crystalline Rh3Mo on amorphous Al2O3 by r2SCAN (remark: a learned potential made the glass) → metal work function after separation from the dielectric 4.809 eV, unrelaxed Wad 1.912 J/m²
cubic BP(110) grown on β-NaN3(01-12) by r2SCAN+rVV10 → ideal work of separation (W_sep) 0.48 J/m², shortest nearest-neighbor distance across the interface 1.61 angstrom, interface dipole Δ 2.37 eV